Simulation summary

harmonic transition-state theory on rev-vdW-DF2 run on dissociation of adsorbed MoCl into adsorbed Mo and Cl on the Si-terminated Mo3Si(110) surface precovered with 5.9 O per nm², lateral cell area: 1.35 nm² (remark: this method missed its lab check on clean surfaces' barriers; the barrier may be too high, as the path starts above the reactants' lowest state; the layer rearranges into a higher form than its reference, and a lower one may exist) finished: log10 of the forward rate constant in s⁻¹ (200 °C) = 0.3, log10 of the forward rate constant in s⁻¹ (300 °C) = 2.4, log10 of the forward rate constant in s⁻¹ (400 °C) = 3.9
harmonic transition-state theory on rev-vdW-DF2 run on reaction Rh(EtCp)(cod)* + O* → Rh(EtCp)* + cyclo[CH(O)CH2CH2CHCHCH2CH2CH]* on Rh(211), cod: 1,5-cyclooctadiene (remark: this method missed its lab check on barriers; an adsorbate's ring lies on the surface, and has nearly left its metal; the barrier may be far too high, as the path may not begin at the reactant's lowest pose; only an estimate, as no saddle converged) finished: log10 of the forward rate constant in s⁻¹ (200 °C, per site at unit coverages) = -9.4, log10 of the forward rate constant in s⁻¹ (300 °C, per site at unit coverages) = -5.7, log10 of the forward rate constant in s⁻¹ (400 °C, per site at unit coverages) = -3.0, log10 of the backward rate constant in s⁻¹ (300 °C, per site at unit coverages) = -12.7
harmonic transition-state theory on rev-vdW-DF2 run on the reaction O3* → O2* + O* on Ir(111) precovered with 1.9 hfac per nm², 1.61 nm² cell, hfac: hexafluoroacetylacetonate (remark: this method missed its lab check on clean surfaces' barriers; the layer rearranges into a higher form than its reference, and a lower one may exist; an adsorbed state may be short-lived; it may split as it lands; no saddle, as the path falls straight to the products) finished: log10 of the forward rate constant in s⁻¹ (200 °C) = 12.2, log10 of the forward rate constant in s⁻¹ (300 °C) = 12.1, log10 of the forward rate constant in s⁻¹ (400 °C) = 12.1
harmonic transition-state theory on rev-vdW-DF2 run on H loss from SiH3CH3* to give SiH2CH3* and H* on the Si-terminated (112) facet of tetragonal-phase MoSi2 already carrying 5.6 I adatoms per nm², lateral cell area: 1.24 nm² (remark: this method missed its lab check on clean surfaces' barriers; the surface itself rearranges; the barrier may be far too high, as the path may not begin at the reactant's lowest pose; the layer rearranges into a higher form than its reference, and a lower one may exist; the search may have missed a lower arrangement of the layer) finished: log10 of the forward rate constant in s⁻¹ (200 °C) = 1.7, log10 of the forward rate constant in s⁻¹ (300 °C) = 3.6, log10 of the forward rate constant in s⁻¹ (400 °C) = 4.9
harmonic transition-state theory on rev-vdW-DF2 run on SiH2Cl2* dissociation to SiHCl2* and H* on the Ni/Si-terminated NiSi(111) surface at a preadsorbed Cl coverage of 6.9 nm⁻², lateral cell area: 1.16 nm² (remark: this method missed its lab check on clean surfaces' barriers) finished: log10 of the forward rate constant in s⁻¹ (200 °C) = 4.7, log10 of the forward rate constant in s⁻¹ (300 °C) = 5.9, log10 of the forward rate constant in s⁻¹ (400 °C) = 6.8, log10 of the reaction probability per collision from the gas (300 °C, if the layer doesn't block it) = -7.0
harmonic transition-state theory on optB88-vdW//rev-vdW-DF2 run on reaction Al(CH3CH(CH2)CH3)2(N(CH3)2)* → Al(CH3CH(CH2)CH3)(N(CH3)2)* + CH3CH(CH2)CH3* on Al-terminated D023-ZrAl3(110) (remark: the same calculation in rev-vdW-DF2 missed its lab check on barriers; no saddle was found on the path) finished: log10 of the forward rate constant in s⁻¹ (200 °C) = 10.7, log10 of the forward rate constant in s⁻¹ (300 °C) = 11.1, log10 of the forward rate constant in s⁻¹ (400 °C) = 11.4, log10 of the backward rate constant in s⁻¹ (300 °C, per site at unit coverages) = 7.1, log10 of the reaction probability per collision from the gas (300 °C) = 0.0
harmonic transition-state theory on RPBE//rev-vdW-DF2 run on SiH3N(CH3)2* → SiH2N(CH3)2* + H* on I-precovered, Si-terminated TaSi2(10-12) (6.5 I/nm²), lateral cell area: 1.53 nm² (remark: the surface itself rearranges; an adsorbed state may be short-lived; it may split as it lands; the search may have missed a lower arrangement of the layer; may be too fast, as any rise to the separated fragments isn't counted; the reactant is unbound in this method, so this means little) finished: log10 of the forward rate constant in s⁻¹ (200 °C) = -23.3, log10 of the forward rate constant in s⁻¹ (300 °C) = -17.6, log10 of the forward rate constant in s⁻¹ (400 °C) = -13.6
harmonic transition-state theory on optB88-vdW//rev-vdW-DF2 run on (CH3)2NNH2* dissociation into CH3N(CH2)NH2* + H* on the Ru(0001) surface at an acac coverage of 2.5 nm⁻², 1.59 nm² cell, acac: acetylacetonate (remark: the same calculation in rev-vdW-DF2 missed its lab check on clean surfaces' barriers; may be too fast, as any rise to the separated fragments isn't counted) finished: log10 of the forward rate constant in s⁻¹ (200 °C) = 8.2, log10 of the forward rate constant in s⁻¹ (300 °C) = 9.0, log10 of the forward rate constant in s⁻¹ (400 °C) = 9.6
harmonic transition-state theory on RPBE//rev-vdW-DF2 run on H elimination from cyclo[C(CH3)CH2CH2CH2CH]* to cyclo[C(CH3)CH2CH2CHCH]* + H* on HfSi(210) with Si termination (axes b < c < a) (remark: the reactant is unbound in this method, so this means little) finished: log10 of the forward rate constant in s⁻¹ (200 °C) = 3.4, log10 of the forward rate constant in s⁻¹ (300 °C) = 5.1, log10 of the forward rate constant in s⁻¹ (400 °C) = 6.3
harmonic transition-state theory on optB88-vdW//rev-vdW-DF2 run on the reaction Ni(Me-amd)2* → Ni(CH3NC(CH3)NCH2)(Me-amd)* + H* on Al/Ni-terminated NiAl(110) precovered with 1.8 CH3CH(CH2)CH3 per nm², 1.64 nm² cell, Me-amd: N,N'-dimethylacetamidinate (remark: the same calculation in rev-vdW-DF2 missed its lab check on clean surfaces' barriers; may be too fast, as any rise to the separated fragments isn't counted) finished: log10 of the forward rate constant in s⁻¹ (200 °C) = 1.9, log10 of the forward rate constant in s⁻¹ (300 °C) = 3.8, log10 of the forward rate constant in s⁻¹ (400 °C) = 5.1, log10 of the reaction probability per collision from the gas (300 °C, if the layer doesn't block it) = 0.0
harmonic transition-state theory on r2SCAN+rVV10//rev-vdW-DF2 run on reaction MoO2(acac)2* → MoO2(acac)* + acac* on Mo(110) precovered with 4.6 H per nm², 1.75 nm² cell, acac: acetylacetonate (remark: the same calculation in rev-vdW-DF2 missed its lab check on clean surfaces' barriers; an adsorbed state may be short-lived; the barrier may be too high, as the path starts above the reactants' lowest state; only an estimate, as no saddle converged; may be too fast, as any rise to the separated fragments isn't counted; further bonds break past the saddle) finished: log10 of the forward rate constant in s⁻¹ (200 °C) = 1.3, log10 of the forward rate constant in s⁻¹ (300 °C) = 3.4, log10 of the forward rate constant in s⁻¹ (400 °C) = 4.8
harmonic transition-state theory on r2SCAN+rVV10//rev-vdW-DF2 run on elementary step CH2C(O)CCHCHC* + O* → CHC(O)CCHCHC* + OH* on Pt(111) (remark: the same calculation in rev-vdW-DF2 missed its lab check on barriers) finished: log10 of the forward rate constant in s⁻¹ (200 °C, per site at unit coverages) = -1.9, log10 of the forward rate constant in s⁻¹ (300 °C, per site at unit coverages) = 0.8, log10 of the forward rate constant in s⁻¹ (400 °C, per site at unit coverages) = 2.6, log10 of the backward rate constant in s⁻¹ (300 °C, per site at unit coverages) = 1.3
harmonic transition-state theory on optB88-vdW//rev-vdW-DF2 run on dissociation of RuH2(PF3)4* into RuH(PF3)4* and H* on the Al-terminated RuAl(100) surface precovered with 14.9 Al atoms/nm², lateral cell area: 1.61 nm² (remark: the same calculation in rev-vdW-DF2 missed its lab check on clean surfaces' barriers; the layer is metastable; may be too fast, as any rise to the separated fragments isn't counted) finished: log10 of the forward rate constant in s⁻¹ (200 °C) = 11.2, log10 of the forward rate constant in s⁻¹ (300 °C) = 11.6, log10 of the forward rate constant in s⁻¹ (400 °C) = 11.8, log10 of the reaction probability per collision from the gas (300 °C) = -0.1
harmonic transition-state theory on RPBE//rev-vdW-DF2 run on transfer of one hydrogen atom from CoH(PF3)4* to the surface, leaving Co(PF3)4*, on CoSi(100) (Co/Si-terminated, 2.6 preadsorbed N(CH3)2/nm²), lateral cell area: 1.56 nm² (remark: it may split as it lands; may be too fast, as any rise to the separated fragments isn't counted; the reactant is unbound in this method, so this means little) finished: log10 of the forward rate constant in s⁻¹ (200 °C) = -1.1, log10 of the forward rate constant in s⁻¹ (300 °C) = 1.3, log10 of the forward rate constant in s⁻¹ (400 °C) = 3.1
harmonic transition-state theory on rev-vdW-DF2 run on the reaction Ta((CH3)3CN)(N(CH3)2)* → Ta(N(CH3)2)* + (CH3)3CN* on Al-terminated Al3Ta(110) precovered with 17.2 Al per nm², 1.4 nm² cell (remark: this method missed its lab check on clean surfaces' barriers; the surface itself rearranges; the barrier may be too high, as the path starts above the reactants' lowest state; the saddle has no imaginary mode on a rigid slab; a lower path, on which other bonds change too, may exist) finished: log10 of the forward rate constant in s⁻¹ (200 °C) = 4.0, log10 of the forward rate constant in s⁻¹ (300 °C) = 5.5, log10 of the forward rate constant in s⁻¹ (400 °C) = 6.5
harmonic transition-state theory on RPBE//rev-vdW-DF2 run on the reaction EtCpH* → (EtCp)* + H* on Si-terminated NiSi2(111) precovered with 13.0 Si per nm², 1.15 nm² cell, EtCpH: 1-ethylcyclopentadiene (remark: the surface itself rearranges; the barrier may be too high, as the path starts above the reactants' lowest state) finished: log10 of the forward rate constant in s⁻¹ (200 °C) = 3.2, log10 of the forward rate constant in s⁻¹ (300 °C) = 5.2, log10 of the forward rate constant in s⁻¹ (400 °C) = 6.6
harmonic transition-state theory on rev-vdW-DF2 run on PH2* → PH* + H* step on a η2-CuAl(001) slab with Al/Cu termination, Miller indices referred to axes b < c < a (remark: this method missed its lab check on barriers) finished: log10 of the forward rate constant in s⁻¹ (200 °C) = 4.3, log10 of the forward rate constant in s⁻¹ (300 °C) = 5.9, log10 of the forward rate constant in s⁻¹ (400 °C) = 7.0, log10 of the backward rate constant in s⁻¹ (300 °C, per site at unit coverages) = 5.0
harmonic transition-state theory on optB88-vdW//rev-vdW-DF2 run on Al(CH3CH(CH2)CH3)F* → AlF* + CH3CH(CH2)CH3* on the Al-terminated Ni2Al3(10-11) surface (remark: the same calculation in rev-vdW-DF2 missed its lab check on barriers) finished: log10 of the forward rate constant in s⁻¹ (200 °C) = 5.1, log10 of the forward rate constant in s⁻¹ (300 °C) = 6.4, log10 of the forward rate constant in s⁻¹ (400 °C) = 7.4, log10 of the backward rate constant in s⁻¹ (300 °C, per site at unit coverages) = 3.1
harmonic transition-state theory on optB88-vdW//rev-vdW-DF2 run on the reaction SiI3N(C(CH3)(NCH(CH3)2))(CH(CH3)2)* → SiI2N(C(CH3)(NCH(CH3)2))(CH(CH3)2)* + I* on Co/Si-terminated CoSi2(110) (remark: the same calculation in rev-vdW-DF2 missed its lab check on barriers; a lower, chelated state may have been missed; further bonds break past the saddle) finished: log10 of the forward rate constant in s⁻¹ (200 °C) = 9.5, log10 of the forward rate constant in s⁻¹ (300 °C) = 10.2, log10 of the forward rate constant in s⁻¹ (400 °C) = 10.7
harmonic transition-state theory on rev-vdW-DF2 run on the reaction ScCp2Cl* → ScCpCl* + (Cp)* on Al/Sc-terminated Al3Sc(111) precovered with 10.3 Sc per nm², 2.03 nm² cell (remark: this method missed its lab check on clean surfaces' barriers; the program warned about an electronic state; an adsorbed state may be short-lived; it may split as it lands; DFT didn't follow the whole path; may be too fast, as any rise to the separated fragments isn't counted) finished: log10 of the forward rate constant in s⁻¹ (200 °C) = 9.8, log10 of the forward rate constant in s⁻¹ (300 °C) = 10.4, log10 of the forward rate constant in s⁻¹ (400 °C) = 10.8
harmonic transition-state theory on optB88-vdW//rev-vdW-DF2 run on the reaction CHCCHCHC* → CHCCH* + CHC* on N-terminated ε-TaN(10-11) (remark: the same calculation in rev-vdW-DF2 missed its lab check on barriers; the barrier may be far too high, as the path may not begin at the reactant's lowest pose) finished: log10 of the forward rate constant in s⁻¹ (200 °C) = 3.6, log10 of the forward rate constant in s⁻¹ (300 °C) = 5.4, log10 of the forward rate constant in s⁻¹ (400 °C) = 6.7, log10 of the backward rate constant in s⁻¹ (300 °C, per site at unit coverages) = 3.1
harmonic transition-state theory on RPBE//rev-vdW-DF2 run on reaction TiBr* → Ti* + Br* on Si/Ti-terminated C54-TiSi2(131) (axes a < b < c) finished: log10 of the forward rate constant in s⁻¹ (200 °C) = 4.2, log10 of the forward rate constant in s⁻¹ (300 °C) = 5.6, log10 of the forward rate constant in s⁻¹ (400 °C) = 6.6, log10 of the backward rate constant in s⁻¹ (300 °C, per site at unit coverages) = 11.2
harmonic transition-state theory on r2SCAN+rVV10//rev-vdW-DF2 run on the reaction SiHF2* → SiHF* + F* on Si-terminated Mo5Si3(110) (remark: the same calculation in rev-vdW-DF2 missed its lab check on barriers) finished: log10 of the forward rate constant in s⁻¹ (200 °C) = 0.5, log10 of the forward rate constant in s⁻¹ (300 °C) = 2.7, log10 of the forward rate constant in s⁻¹ (400 °C) = 4.3, log10 of the backward rate constant in s⁻¹ (300 °C, per site at unit coverages) = 8.5
harmonic transition-state theory on optB88-vdW//rev-vdW-DF2 run on surface reaction Ti(CH3)Cl3_ads → TiCl3_ads + CH3_ads at the Si/Ti-terminated (0001) surface of Ti5Si3 (remark: the same calculation in rev-vdW-DF2 missed its lab check on barriers; the program warned about an electronic state; a stray imaginary mode, so a lower structure may lie near; it probably has a faster way to split) finished: log10 of the forward rate constant in s⁻¹ (200 °C) = 11.2, log10 of the forward rate constant in s⁻¹ (300 °C) = 11.6, log10 of the forward rate constant in s⁻¹ (400 °C) = 11.8, log10 of the backward rate constant in s⁻¹ (300 °C, per site at unit coverages) = -4.9